Simulation summary

* ScBiO₃ in P1̄: SevenNet-l3i5 (machine-learned potential) formation energy -2.3 eV per atom
* Ni₃AgPb₂Bi in Cm: MACE-MPA-0 (machine-learned potential) formation energy 0.1 eV per atom
* Rh₇Co in I4/mmm: r2SCAN-L (remark: doubtful: it includes the strain energy of another functional's geometry) formation energy 0.0 eV per atom
* Ta2Ir3Co3 in P-6m2: r²SCAN formation energy -0.4 eV per atom
* Si₅Sn in Cmmm: MACE-MPA-0 (machine-learned potential) (remark: doubtful: it relaxed to a cell whose proportions differ from the given one's by over 8%) formation energy 0.5 eV per atom
* SiGe₂P₄ in P2₁/m: r²SCAN formation energy 0.2 eV per atom
* GdRhGa in P6̄2m: PBEsol formation energy -0.9 eV per atom
* BaLaAlO₄ in I4mm: SevenNet-l3i5 (machine-learned potential) (remark: doubtful: it relaxed to a cell whose proportions differ from the given one's by over 8%) formation energy -3.1 eV per atom
* Ta₂TiSiC₄ in P3m1: PBEsol formation energy 0.0 eV per atom
* Li₄Cu₅ in I4/mmm: RPA@r2SCAN (remark: doubtful: it includes the strain energy of another functional's geometry) formation energy 0.0 eV per atom
* Ca₃Sc₃Sn₂TaO₁₄ in P321: PBEsol formation energy -2.8 eV per atom
* Ti₃Ni₁₃ in P6̄m2: MACE-MPA-0 (machine-learned potential) formation energy -0.3 eV per atom
* Sc₃IrCu₂Al₃ in P6̄2m: r²SCAN formation energy -0.7 eV per atom
* Mg₂CdZnS₄ in Cm: rSCAN (remark: doubtful: it includes the strain energy of another functional's geometry) formation energy -1.3 eV per atom
* CoRh₂Se₄ in C2/m: r²SCAN formation energy -0.4 eV per atom
* Co₃Pd₂Ni₃ in P3m1: PBEsol formation energy 0.1 eV per atom
* ZrNi₂Sn in P6₃/mmc: SevenNet-l3i5 (machine-learned potential) formation energy -0.5 eV per atom
* Li₆MoO₆ in R3̄: MS-PBEl formation energy -2.0 eV per atom
* Ba₃SrMn₂O₆ in C2: LDA (remark: doubtful: it includes the strain energy of another functional's geometry) formation energy -2.7 eV per atom
* Ta2SiGe3 in C2: LAK (remark: doubtful: it includes the strain energy of another functional's geometry) formation energy -0.1 eV per atom
* Mn3Co2IrSi6 in C2/m: HSE06 formation energy 0.0 eV per atom
* CoAu₄Ni₂Cu in P4mm: optPBE-vdW formation energy 0.1 eV per atom
* VMoPtNi in Pmmm: HSE06 (remark: doubtful: it includes the strain energy of another functional's geometry) formation energy -0.3 eV per atom
* VSiGe in P3112: PBEsol formation energy -0.4 eV per atom
* thortveitite-type Sc₂Ge₂O₇: vdW-DF formation energy -2.6 eV per atom
* TaCrIr₆ in P4/mmm: r²SCAN formation energy -0.5 eV per atom
* CdSc₂Ni in P4/mmm: r²SCAN formation energy -0.4 eV per atom
* TaMoS₄ in P6̄m2: rev-vdW-DF2 formation energy -1.1 eV per atom
* Cu₃AsTe₄ in Pmn2₁: r²SCAN (remark: doubtful: it includes the strain energy of another functional's geometry) formation energy -0.1 eV per atom
* Cd₂PbSiAs₄ in I4̄2m: PET-MAD-S 1.6 (machine-learned potential) formation energy -0.1 eV per atom
* WTi2S2Se2Te2 in P3m1: r²SCAN (remark: doubtful: it includes the strain energy of another functional's geometry) formation energy -0.8 eV per atom
* MgPd₄Au₄ in I4/mmm: vdW-DF2 (remark: doubtful: it includes the strain energy of another functional's geometry) formation energy -0.2 eV per atom